{"formula": "Sc2(SeO3)3", "sg": "P63/m", "xc": "r²SCAN+rVV10", "total magnetic moment per atom [μ_B/atom]": 0.00}